- orthorhombic potassium tantalum oxide (K$_3$TaO$_4$) (Fmm2): DFT-r2SCAN mean atoms-in-molecules (AIM) basin volume for K 20.2 Å³, mean atoms-in-molecules (AIM) basin volume for Ta 11.9 Å³, mean atoms-in-molecules (AIM) basin volume for O 19.2 Å³
- orthorhombic Sc$_2$Ni$_3$ intermetallic (Immm): DFT-r2SCAN mean atoms-in-molecules (AIM) basin volume for Sc 11.2 Å³, mean atoms-in-molecules (AIM) basin volume for Ni 17.4 Å³
- monoclinic Hf$_4$Mo$_2$C$_3$As$_3$ (C2/c): DFT-r2SCAN mean atoms-in-molecules (AIM) basin volume for Hf 12.1 Å³, mean atoms-in-molecules (AIM) basin volume for Mo 13.7 Å³, mean atoms-in-molecules (AIM) basin volume for C 12.8 Å³, mean atoms-in-molecules (AIM) basin volume for As 21.3 Å³
- Cs2PbAs2S6 (P-3m1): r2SCAN+rVV10 mean atoms-in-molecules (AIM) basin volume for Cs 36.3 Å³, mean atoms-in-molecules (AIM) basin volume for Pb 19.7 Å³, mean atoms-in-molecules (AIM) basin volume for As 21.8 Å³, mean atoms-in-molecules (AIM) basin volume for S 30.7 Å³